First-principles data

According to RPBE, Ti diffusion along the coincidence interface of Rh(111) with Ti-terminated TiN(111) (matched at 16:13 surface cells, rotated by 13.9°, TiN strained by -0.4% and -0.4%) (remark: the same calculation in r2SCAN missed its lab check; an idealized interface; metastable, as the host can rebuild around the defect) has a segregation energy relative to the most stable site in bulk Rh (negative = favourable) of 0.13 eV.

At the PBEsol on HSE06 geometries level, the Al-Mn pair (Al_Ga–Mn_Ga) in wurtzite GaN (charge -1, spin 5/2, about C1 symmetry, nucleus: Mn with 4 N at 2.07 to 2.08 Å, part of the defect and with the most spin) (remark: transition-metal guests' couplings missed their lab check; the orbital term is left out, and may be large) shows a ⁵⁵Mn isotropic hyperfine coupling constant of -86.1 MHz and an A_aniso(⁵⁵Mn) (A∥ = A_iso + 2A_aniso) of 0.42 MHz.